Calculated properties

When Ca3Zn5O8 (#156) is calculated with r2SCAN+rVV10, the hole mass (harmonic mean over directions) is 1.306 m_e. When Ba2CuO2F (#166) is calculated with GGA-PBEsol (remark: without LO-TO splitting), the top optical phonon is 643 cm-1. When YScGe2O7 (#5) (-2.4% biaxial (001) strain at constant perpendicular cell length) is calculated with HSE, the computed smallest direct gap is 6.234 eV, the energy relative to the unstrained cell is 15.84 meV/atom and the mean in-plane stress, positive in tension is -8.384 GPa. When NaLiAg2HfS4 (#111) ((001)-plane biaxial strain: +2%) is calculated with SCAN, the volume is 24.9 Å³/atom. When Li2CdCl2Br2 (#65) is calculated with DFT-LDA (remark: doubtful: it includes the strain energy of another functional's geometry), the energy of formation is -1.58 eV/atom. We ran DFT-LDA on Ta5W (#123) and found that its density of states within about 0.2 eV of the Fermi level is 1.069 states/eV per atom. When Ti4AgAl3 (#47) is calculated with r²SCAN, the volume is 16.2 Å³/atom. We ran PET-OMat-S (machine-learned potential) on rock salt TiN and found that its highest zone-centre vibration of the computed cell is 529.3 cm⁻¹. We ran r2SCAN+D3(BJ) on K2HfTeO6 (Fm-3m) and found that its computed band gap is 3.31 eV. When AlYO3 (#148) is calculated with GGA-PBEsol, the density is 4.863 g/cm³, the mean distance to the nearest neighbour is 1.967 Å, the lattice constant a is 5.205 Å, the lattice constant c is 14.31 Å and the mean distance from the Al site to its 6 nearest neighbours is 1.951 Å. When AlYO3 (perovskite, Pnma) is measured, the density is 5.35 g/cm³ (from unit-cell volume). We ran DFT-LDA on Pb3Sn2S3Se2 (#160) (remark: doubtful: the k-points may have missed a band edge, or a crossing of bands) and found that its computed band gap is 0.30 eV. When NaCl-type SnAs (under 4 GPa pressure) is calculated with PET-OMAD-S (machine-learned potential), the shear modulus (Hill average) is 32.34 GPa, the Young's modulus (Hill average) is 86.32 GPa, the elastic constant C11 is 172.6 GPa, the elastic constant C12 is 44.24 GPa, the elastic constant C44 is 19.65 GPa and the Poisson's ratio (Hill average) is 0.335. We ran PET-MAD-S 1.6 (machine-learned potential) on InAlTe3 (#9) and found that its lowest optical phonon at the zone centre (negative if imaginary) is 39.30 cm⁻¹. We ran HSE on Mg2C3 (#58) ((001)-plane biaxial strain: -3.6%) and found that its computed smallest direct gap is 3.797 eV, its energy relative to the unstrained cell is 20.70 meV/atom and its mean in-plane stress, positive in tension is -7.132 GPa. We ran GGA-PBEsol on HfSiC2 (#186) (remark: doubtful) and found that its mean electronic relative permittivity is 12.78, its mean lattice thermal conductivity at 300 K is 32.06 W/(m K), its lattice thermal conductivity across the c axis at 300 K is 38.31 W/(m K), its lattice thermal conductivity along the c axis at 300 K is 19.56 W/(m K), its mean lattice thermal conductivity at 300 K with a single isotope of each element is 32.89 W/(m K) and its long-wavelength refractive index (mean over directions) is 3.574. We ran GGA-PBEsol on Rb6Au2IBr3 (#5) (remark: without LO-TO splitting) and found that its top optical phonon is 96 cm-1. When Cs2RbWBr6 (#225) is calculated with PET-MAD-S 1.6 (machine-learned potential), the volume is 38.2 Å³/atom. When YFeO3 (#167) (constrained to the LaFeO3 lattice) is calculated with vdW-DF-C09, the density of states within about 0.2 eV of the Fermi level is 0.664 states/eV per atom, the spin polarisation near the Fermi level is -55.20 % and the largest spin moment on one atom is 3.453 μB. We ran r2SCAN+D3(BJ) on CdI2-type ZrTe2 (uniaxial [1-100] strain of +4.5%, laterally clamped) and found that its lowest optical phonon at the zone centre (negative if imaginary) is 102.4 cm⁻¹. We ran r²SCAN on Hg3Sn2Se2Te3 (R3m) and found that its volume is 27.8 Å³/atom. When Ba2Te3S (P1) is calculated with mBEEF, the energy of formation is -1.46 eV/atom. We ran PET-MAD-S 1.6 (machine-learned potential) on Cd4SSe2Te (#160) and found that its bulk modulus is 63 GPa. When Co2AgAl (#156) is calculated with GGA-PBEsol, the net moment is 0.78 μB/atom. When Cu2GaPSe4 (#121) (constrained to the Cu2GaAsSe4 lattice) is calculated with r²SCAN, the mean distance to the nearest neighbour is 2.445 Å and the mean distance from the P site to its 4 nearest neighbours is 2.567 Å. We ran rMS-RPBEl on PdAg3 (Pm-3m) and found that its mean Fermi velocity is 8.934 10⁵ m/s. When Rb3AuBr2 (I4/mmm) is calculated with HSE, the computed smallest direct gap is 3.488 eV. When La4Mg3Ga (R-3m) (at 2 GPa) is calculated with r²SCAN, the density of states within about 0.2 eV of the Fermi level is 0.975 states/eV per atom. When In2AgSn2 (P3m1) is calculated with PET-OMat-S (machine-learned potential) (remark: doubtful: it relaxed to a cell whose proportions differ from the given one's by over 8%), the energy of formation is 0.04 eV/atom. When K2AlF6 (#164) is calculated with WC, the elastic constant C33 is 36.20 GPa, the elastic constant C44 is 12.63 GPa, the Poisson's ratio (Hill average) is 0.311, the longitudinal speed of sound in a polycrystal is 4.114 km/s, the transverse speed of sound in a polycrystal is 2.154 km/s and the elastic Debye temperature is 301.3 K. When Mn2NiSi (#123) is calculated with GGA-PBEsol, the lowest optical phonon at the zone centre (negative if imaginary) is 169.6 cm⁻¹. We ran HSE on wurtzite CdSe (P63mc) (-2.25% uniaxial strain along [11-20]) and found that its computed smallest direct gap is 1.486 eV. In experiments on unstrained CdSe (P63mc), the band gap is 1.7 eV (bulk). When Ir3Ga2Al (#123) is calculated with GGA-PBEsol, the lowest optical phonon at the zone centre (negative if imaginary) is 72.41 cm⁻¹.